harmonic transition-state theory on r2SCAN+rVV10//rev-vdW-DF2 gives the reaction MoCp2Cl2* + H* → MoCp2Cl* + HCl* on Mo(110) (remark: the same calculation in rev-vdW-DF2 missed its lab check on barriers; the barrier may be far too high, as the path may not begin at the reactant's lowest pose; probably too high; only an estimate, as no saddle converged) a log10 of the forward rate constant in s⁻¹ at 200 °C, per site at unit coverages of -19.0, a log10 of the forward rate constant in s⁻¹ at 300 °C, per site at unit coverages of -13.0, a log10 of the forward rate constant in s⁻¹ at 400 °C, per site at unit coverages of -8.7 and a log10 of the reverse rate constant in s⁻¹ at 300 °C, per site at unit coverages of -21.1. harmonic transition-state theory on r2SCAN+rVV10//rev-vdW-DF2 gives the Langmuir–Hinshelwood step RuCl4* + Si(CH3)3* → RuCl3* + SiCl(CH3)3* on Ru(0001) (remark: the same calculation in rev-vdW-DF2 missed its lab check on barriers; close to its periodic image, so may depend on the cell's size; the barrier may be too low, as DFT didn't follow the whole path; only an estimate, as no saddle converged) a log10 of the forward rate constant in s⁻¹ at 200 °C, per site at unit coverages of -14.5, a log10 of the forward rate constant in s⁻¹ at 300 °C, per site at unit coverages of -9.2, a log10 of the forward rate constant in s⁻¹ at 400 °C, per site at unit coverages of -5.4 and a log10 of the reverse rate constant in s⁻¹ at 300 °C, per site at unit coverages of 1.7. harmonic transition-state theory on r2SCAN+rVV10//rev-vdW-DF2 gives the H-transfer step from adsorbed IrHCl2 to the Ir(111) surface, IrHCl2* → IrCl2* + H* (remark: the same calculation in rev-vdW-DF2 missed its lab check on barriers) a log10 of the forward rate constant in s⁻¹ at 200 °C of 9.2, a log10 of the forward rate constant in s⁻¹ at 300 °C of 9.9 and a log10 of the forward rate constant in s⁻¹ at 400 °C of 10.4. harmonic transition-state theory on rev-vdW-DF2 predicts that the reaction Rh(cyclo[CH2CH2CHCHCH2CHCHCH])(acac)* → Rh(acac)* + cyclo[CH2CH2CHCHCH2CHCHCH]* on Rh(111) (acac: acetylacetonate) (remark: this method missed its lab check on barriers; the path may rise further; only an estimate, as no saddle converged) has a log10 of the forward rate constant in s⁻¹ at 200 °C of -2.9, a log10 of the forward rate constant in s⁻¹ at 300 °C of 0.2, a log10 of the forward rate constant in s⁻¹ at 400 °C of 2.4 and a log10 of the reverse rate constant in s⁻¹ at 300 °C, per site at unit coverages of 2.4.